Calculated properties

monoclinic HfO₂ (P2₁/c), F interstitial defect adjacent to Nb incorporated on the Hf sublattice, charge -2, spin 1, about C1 symmetry, nucleus: Nb with 7 O at 2.07 to 2.33 Å, part of the defect and with the most spin
functional: DD-PBE0 on HSE06 geometries
remark: transition-metal guests' couplings missed their lab check; much of the isotropic part may be the PAW potential's error; the PAW potential put a test molecule's isotropic part far off; the orbital term is left out, and may be large
isotropic ⁹³Nb hyperfine coupling a: -225 MHz

monoclinic ZrO2 (P21/c), Nb on Zr's site next to interstitial H, charge -1, spin 1/2, about C1 symmetry, nucleus: Nb with 1 H at 1.77 Å and 7 O at 2.08 to 2.34 Å, part of the defect and with the most spin
functional: PBEsol on HSE06 geometries
remark: transition-metal guests' couplings missed their lab check; much of the isotropic part may be the PAW potential's error; the PAW potential put a test molecule's isotropic part far off; the orbital term is left out, and may be large
isotropic ⁹³Nb hyperfine coupling a: -172 MHz